delafossite CuGaO2 (space group R-3m), (11-20) surface, 4.5 Å film; DFT (PBEsol); EA 4.1 eV
ordered Mo0.5W0.5Se2, two-dimensional crystal; HSE06@PBE; EA 3.3 eV
zinc-blende aluminium phosphide(110) surface (space group No. 216), 7.8 Å slab; PBE0@PBE; EA 3.8 eV
InAl2N3(110) surface (space group No. 36), 14.7 Å slab; DFT (PBE); EA 3.7 eV
sodium tetraselenophosphate(100) surface (space group No. 114), 18.4 Å slab; DFT (PBE); EA 4.1 eV
SnPb3O4 (space group I4mm), sheet, 2 layers; rVV10 (remark: doubtful); EA 2.3 eV
B2NP (space group R3m), (11-20) surface, 7.2 Å film; HSE06@PBE; EA 4.4 eV
Ga2PSb, (11-20) film, about 8 Å thick; DFT (PBEsol); EA 3.8 eV
Li2TaNbO6(11-20) surface (space group No. 148), 10.4 Å slab; DFT (PBE) (remark: doubtful: the cells may differ in a second way, such as a distortion that only some of them made, so their differences needn't come from the stated change); EA 3.6 eV
ordered Hf0.5Zr0.5O2(100) surface (space group No. 59), 5.4 Å slab; HSE06@PBE; EA 1.5 eV
CsBaI3(100) surface (space group No. 62), 9.1 Å slab; HSE06@PBE; EA 2.0 eV
BiSbTe3 (space group Cm), sheet, 1 layer; PBE+D3(BJ); EA 4.3 eV